r2SCAN meta-GGA run on tetragonal Sn3Y (I4/mmm, tetragonal) finished: 4d orbital population per Y atom (occupied states) = 2.3, occupied Y 4d band centre relative to E_F = -2.52 eV, 5s orbital population per Sn atom (occupied states) = 1.5, occupied Sn 5s band centre relative to E_F = -7.05 eV, 5p orbital population per Sn atom (occupied states) = 2.5, occupied Sn 5p band centre relative to E_F = -3.06 eV
r²SCAN+rVV10 run on monoclinic Rb2S2SnTe (C2/m, monoclinic) finished: 4p orbital population per Rb atom (occupied states) = 6.0, VBM-referenced center of mass of the occupied Rb 4p partial DOS = -10.54 eV, 5s orbital population per Sn atom (occupied states) = 1.2, VBM-referenced center of mass of the occupied Sn 5s partial DOS = -7.98 eV, 5p orbital population per Sn atom (occupied states) = 2.1, 5s orbital population per Te atom (occupied states) = 1.8
r²SCAN+rVV10 run on Zr3NbS8 (R-3m) finished: logarithmic derivative of the magnetic moment with respect to volume = 4.18, bulk modulus = 29.1 GPa
r2SCAN meta-GGA run on monoclinic B8O (P2_1/m, monoclinic) finished: mean atomic volume = 7 Å3/atom
r²SCAN+U run on EuCoP2O7 (P-1) finished: site-averaged Eu spin moment (incl. induced contributions) = 6.99 μB, site-averaged Co spin moment (incl. induced contributions) = 2.99 μB
r²SCAN shifted to the HSE06 gap run on orthorhombic CaGa4O7 (Pmn2_1, orthorhombic) finished: optical absorption edge at 1 μm⁻¹ (direct transitions only) = 4.55 eV, theoretical absorption onset relative to the band gap = 0.08 eV, optical absorption edge at 10 μm⁻¹ (direct transitions only) = 5.23 eV, direct absorption coefficient at 589 nm = 0.00 per μm, theoretical maximum power conversion efficiency of a 0.5 μm thick solar cell from direct absorption = 0.0 %
r2SCAN meta-GGA run on tetragonal AcNaOSe (P4/nmm, tetragonal) finished: E_form = -2.6 eV atom⁻¹
r2SCAN meta-GGA run on La2CuZn (P4/mmm) finished: nearest-neighbour La–Cu distance = 3.17 Å, nearest-neighbour La–Zn distance = 3.25 Å